DFT (PBEsol) run on SrCa4Mg (P4/mmm) finished: lowest ω_opt(Γ) (< 0 if imaginary) = 59.39 cm-1
PET-MAD-S 1.6 (machine-learned potential) run on monoclinic Pd3MgP (#11) finished: lowest ω_opt(Γ) (< 0 if imaginary) = 59.45 cm-1
EAM (force field) run on monoclinic AlAu3Pd (#12) finished: lowest ω_opt(Γ) (< 0 if imaginary) = 35.63 cm-1
DFT (PBEsol) run on tetragonal Cu2MgSiS4 (#121) finished: lowest ω_opt(Γ) (< 0 if imaginary) = 82.99 cm-1
DFT (PBEsol) run on tetragonal Pt4Rh4Mo (#139) finished: lowest ω_opt(Γ) (< 0 if imaginary) = 111.7 cm-1
DFT (PBEsol) run on trigonal Zn2Ag2CaBa (#164) finished: lowest ω_opt(Γ) (< 0 if imaginary) = 58.66 cm-1
DFT (PBEsol) run on cubic Cu2ScMg (#225) finished: lowest ω_opt(Γ) (< 0 if imaginary) = 99.36 cm-1
DFT (PBEsol) run on trigonal SnLiCsCl6 (#149) finished: lowest ω_opt(Γ) (< 0 if imaginary) = 38.88 cm-1, mean electronic dielectric constant ε∞ = 2.703, n∞ (orientational average) = 1.644, optical anisotropy Δn (ne − no) = -0.068